Calculated properties

- EuIn15Te7Se16I in P1: r2SCAN+rVV10 K<sub>0</sub> 16 GPa
- MgTiTeO6 in P312: PBE0 ΔE<sub>f</sub> -2.1 eV per atom
- Ta<sub>2</sub>WC<sub>3</sub> (011) in Pnma: DFT-r2SCAN surface formation energy 2.8 J/m2
- LiCu4Mg5(SO4)5F5 in P-1: DFT-r2SCAN magnetic moment 0.0 μB/atom
- K<sub>2</sub>ZnSe<sub>2</sub> in Ibam: DFT-r2SCAN shear modulus 11 GPa, E 30 GPa
- Cu2CdGeTeS3 in Cm: the study of doping limits (r2SCAN, against HSE06's band edges) n-type pinning energy below the CBM 0.45 eV, p-type doping limit above the VBM 0.14 eV
- Ni2RuRe3O11F in Pmma: DFT-r2SCAN K<sub>0</sub> 205 GPa
- SrPtO<sub>3</sub> in R-3: DFT-r2SCAN shear modulus 36 GPa, E 100 GPa
- Tl<sub>2</sub>Zr<sub>4</sub>N<sub>3</sub> in R-3m: DFT-r2SCAN theoretical density 9.28 g/cm³, cohesion energy 5.91 eV per atom, D(E<sub>F</sub>) 0.358 per eV per atom
- Li<sub>2</sub>CuI<sub>3</sub> in Cmc2<sub>1</sub>, tellurium dopant on an iodine site: r2SCAN+rVV10, against HSE06's band edges defect donor level below the conduction band edge 4.14 eV, acceptor ionization energy 1.60 eV, min(E<sub>T</sub> − E<sub>V</sub>, E<sub>C</sub> − E<sub>T</sub>) for the deepest defect level 1.60 eV, acceptor-related emission peak energy 2.32 eV, classical capture barrier 4.86 eV
- spinel ZnSc<sub>2</sub>Se<sub>4</sub>: r2SCAN+rVV10 ΔE<sub>f</sub> -1.6 eV per atom
- Ca<sub>2</sub>GaSi<sub>3</sub> (010) in Imm2: DFT-r2SCAN surface formation energy 0.8 J/m2